Simulation summary

Ag3OF2 (Pnma)
functional: DFT-r2SCAN
Ag–O nearest-neighbor distance: 2.17 Å
Ag–F nearest-neighbor distance: 2.29 Å